Calculated properties

HfZr5N6 (P63/mcm), (11-20) surface by DFT-r2SCAN -> work function Φ 3.11 eV
TiV3O9 (C2/m) by r2SCAN+U -> rigidity modulus 53 GPa, Young's modulus E 140 GPa